First-principles data

PBE gives Ni3Cu5 intermetallic (space group Cm, #8) (remark: doubtful) a density of electronic states g(E) within roughly 0.2 eV on either side of the Fermi level of 0.764 states/eV per atom.